{"formula": "InGaZnO4 in a low-density amorphous state at 5.53 g/cm³", "case": "O atom (bonded to 2 Ga and 1 Zn at 1.83 to 2.06 Å), pristine structure from quench run 8", "xc": "LAK on r²SCAN geometries", "remark": "such values missed their lab check; a learned potential made the glass", "C_Q (e²qQ/h) of ¹⁷O [MHz]": 4.56}